Computed values

Calculations on B2AsSb (P-4m2) with GW (G₀W₀@PBE) yield a computed smallest direct gap of 1.361 eV.